{"formula": "Au₂AgCuBa₄O₈", "sg": "I4/mmm", "xc": "r2SCAN meta-GGA", "volume [Å³/atom]": 17.6}
{"formula": "stannite InZn₂CuS₄", "case": "Cd_{Zn}, x_Cd = 25%", "xc": "DD-RSH-CAM", "calculated widest gap near the Fermi level [eV]": 2.541, "calculated gap between filled and empty levels [eV]": 2.541}
{"formula": "Al₃RhHf₂", "sg": "R3̄m", "xc": "PBEsol+DMFT", "largest lasting moment of a d shell in the paramagnet [μB]": 0.050, "largest instantaneous moment of a d shell [μB]": 1.183}
{"formula": "ScTeI", "sg": "Pmmn", "case": "atomically thin sheet, layer count 1", "xc": "rVV10", "cleavage energy [J/m2]": 0.32}
{"formula": "Pd₄La₂GeAs₃", "sg": "C222", "case": "P_{As} (5-fold site), 1 in every 9 substituted", "xc": "HSE06 hybrid DFT", "substitution energy [eV]": -0.09}
{"formula": "VTaO4", "sg": "P2/c", "xc": "HSE06 hybrid DFT", "remark": "doubtful", "calculated widest gap near the Fermi level [eV]": 2.545}
{"formula": "La7RuPt4", "sg": "Cm", "case": "Au substituting for Pt (site 4 of 4), 1 in 12", "xc": "r2SCAN meta-GGA", "density of states within about 0.4 eV of the Fermi level [states/eV per atom]": 0.743}
{"formula": "La₈Ge₅Bi", "sg": "I4̄", "xc": "TASK", "density of states within about 0.4 eV of the Fermi level [states/eV per atom]": 0.547}